First-principles data

We ran Boltzmann equation in the hybrid HSE06 on alpha-Sr3(PO4)2 (R-3m) (temperature: 300) and found that its average lattice thermal conductivity at 300 K (HSE06) is 1.5 W/(m K), its κ_L along the lowest-κ direction at 300 K (HSE06, BTE) is 1.39 W/(m K), its anisotropy factor κ_lat(max)/κ_lat(min) at T = 300 K from the BTE with the HSE06 hybrid functional is 1.24, its mean relative phonon linewidth at 300 K (BTE, HSE06) is 5.46 % and its relative coherence contribution to the lattice thermal conductivity at 300 K (BTE, HSE06) is 27.06 %.
When antiperovskite Yb3SnO (Pm-3m) is calculated with r²SCAN, the shear modulus of elasticity is 53 GPa and the elastic modulus is 126 GPa.
When orthorhombic AuSc₂ (Pnma) is calculated with r2SCAN, with independent particles, the film k at 248 nm is 1.29 and the Re(ñ) of the film at 248 nm is 1.89.
We ran r²SCAN on CsRe3O6F10 (P-1) and found that its incompressibility is 10 GPa.
When tetragonal Cu₂Mg₄Ca (P4₂/mnm) is calculated with isotropic Eliashberg theory in r2SCAN, the isotropic Eliashberg T_c is 0.0 K.
We ran linear response in r2SCAN on tetragonal Tc₃Ti₂ (I4/mmm) and found that its λ_e-ph is 0.20.
When triclinic Tl₂Cu₃Se₆O₁₈ (P1̄) is calculated with Boltzmann equation in r2SCAN+U (remark: without scattering by spins), the r2SCAN+U Boltzmann-transport phonon thermal conductivity anisotropy factor (highest/lowest direction) at T = 300 K is 2.46, the lattice thermal conductivity along the least conductive direction at 300 K (BTE, r2SCAN+U) is 0.85 W/(m K) and the κ_l,avg at T = 300 K from r²SCAN+U is 1.34 W/(m K).
When Gd2W3O12 (C2/c) (temperature: 300) is calculated with Boltzmann equation in r2SCAN (remark: without scattering by spins), the average lattice thermal conductivity at 300 K (r2SCAN) is 1.92 W/(m K), the κ_lat along the lowest-conductivity axis (T = 300 K, BTE, r²SCAN) is 1.79 W/(m K) and the lattice thermal conductivity anisotropy ratio κ_max/κ_min at 300 K (BTE, r2SCAN) is 1.15.
When AgCuZnGeTe4 (I-4) is calculated with r²SCAN, the electronic dielectric constant is 13.15, the lowest Γ-point optical vibrational wavenumber is 39 cm-1, the maximum phonon frequency ω_max at Γ (with NAC) is 223 cm-1 and the maximum principal static relative permittivity is 15.8.
We ran HSE on monoclinic WOI₂Br (C2/m) and found that its E_form is -0.80 eV per atom.
When fluorite-type UN₂ is calculated with r²SCAN, the shear modulus of elasticity is 102 GPa and the elastic modulus is 272 GPa.
We ran HSE on Na2AlRhO4 (C2/m) and found that its calculated minimum direct band gap is 3.68 eV.